We ran HSE on Ce3Tl3Se2STe3 in No. 8 and found that its magnetization M is 0.25 Bohr magnetons per atom.